crystal	symmetry	system	method	remark	ΔE_f [eV]
BaCaZnS3	Cmcm	neutral Ca interstitial, 36-atom cell, from the pure elements	DFT-LDA	doubtful: it includes the strain energy of another functional's geometry	0.56
orthorhombic TlCdZrF7	Cmcm	neutral V_Tl defect, 40-atom host supercell, chemical potentials taken from the elemental phases	r2SCAN+rVV10	doubtful: it includes the strain energy of another functional's geometry	3.91
rhombohedral Sr2CuO2At	R-3m	neutral Cu_At defect, 42-atom host supercell, chemical potentials taken from the elemental phases	MS-PBEl	doubtful: it includes the strain energy of another functional's geometry	3.87
triclinic CdHgC4N4S4	P1	neutral V_N defect, 28-atom host supercell, chemical potentials taken from the elemental phases	r2SCAN meta-GGA	-	2.66